Compound  Symmetry  System  Theory  Remark  Result
Ta$_2$NbSi$_2$  P4/mbm, #127  -  GGA-PBEsol  -  polycrystalline shear wave velocity 3.365 km s⁻¹; Debye temperature Θ$_D$ from the average sound velocity 446.3 K
BaPtF6  R-3m  -  GGA-PBEsol  -  volume per atom 14.5 Å3/atom
CdHg$_4$SeTe$_4$  R3m, #160  -  GGA-PBEsol  -  single-crystal elastic constant C44 12.19 GPa; ν$_{VRH}$ 0.355; longitudinal wave velocity of the polycrystalline aggregate 2.863 km s⁻¹; polycrystalline shear wave velocity 1.357 km s⁻¹; Debye temperature Θ$_D$ from the average sound velocity 141.4 K
BaLaAuGa  F$\bar{4}$3m, #216  -  HSE  -  calculated energy gap 0.00 eV
Cr$_5$Mn  Cmmm, #65  -  r²SCAN  doubtful  volume per atom 13.3 Å3/atom
Ti$_3$Cu$_4$  I4/mmm, #139  uniaxial [001] strain of +0.5%  GGA-PBEsol  -  magnetization M 0.05 μB per atom
In$_3$Al$_3$P$_5$Bi  Cm, #8  -  HSE  -  D$_{calc}$ 4.429 g cm⁻³; ⟨d$_{NN}$⟩ 2.448 angstrom; a 15.23 angstrom; cell length b 4.102 angstrom; unit cell dimension c 9.824 angstrom; interaxial angle β in the conventional cell 105.4 °
Rb2Na4Ag2SO3  Pm  -  HSE  -  volume per atom 21.8 Å3/atom
HfNb$_2$Mo$_3$  Cmmm, #65  -  r²SCAN+D3(BJ)+SOC  -  volume per atom 16.9 Å3/atom
Mg$_2$VAs$_3$  Cmc2$_1$, #36  -  HSE  -  electron effective mass m* 0.71 m₀
KRb₃Pd₂H₄  Amm2  -1.6% [010] uniaxial strain  r²SCAN  without LO-TO splitting  top zone-centre optical mode 1675 cm-1
H$_2$HgNCl  Pmma, #51  uniaxial [010] strain of +0.5%  evGW@r²SCAN  -  calculated direct gap E$_g$,dir 5.620 eV